Simulation summary

Q: What does SOGGA give for MgZr$_{3}$Co$_{3}$Ru (space group Cm, monoclinic) (remark: doubtful: it includes the strain energy of another functional's geometry)?
A: The ΔE$_{mix}$ vs. R$\bar{3}$m MgZr$_{3}$Ru$_{4}$ and R$\bar{3}$m MgZr$_{3}$Co$_{4}$ is -6.779 meV per atom.